| Crystal | Space group | Functional | Result |
|---|---|---|---|
| Cs₄TeSe₅ | Cm, No. 8 | DFT (r2SCAN) | mean distance from Te to its nearest neighbour 2.558 Å; mean distance from Se to its nearest neighbour 2.454 Å |
| La4Ti2N4TeS3 | Amm2 | hybrid DFT (HSE06) | mean distance from Te to its nearest neighbour 3.163 Å |
| B₄TeSe₃S₄ | P1, No. 1 | HSE06+D3 | mean distance from Te to its nearest neighbour 2.117 Å |
| Sr₄Te₃Se₅ | P1, No. 1 | DFT (r2SCAN) | mean distance from Te to its nearest neighbour 2.633 Å |
| HfTe₂Cl₂ | C2/m, No. 12 | r2SCAN+D3(BJ) | mean distance from Te to its nearest neighbour 2.760 Å |
| Ag₂C₂N₂TeS | Pmn2₁, No. 31 | DFT (r2SCAN) | mean distance from Te to its nearest neighbour 2.026 Å |
| Pb8Mg2Te5SSe4 | Amm2 | hybrid DFT (HSE06) | mean distance from Te to its nearest neighbour 3.032 Å |
| BiSb₃Te₆ | P2₁/m, No. 11 | DFT (PBEsol) | mean distance from Te to its nearest neighbour 2.952 Å |
| Sb₂AsTe₂ | C2/m, No. 12 | r2SCAN+D3(BJ) | mean distance from Te to its nearest neighbour 2.812 Å |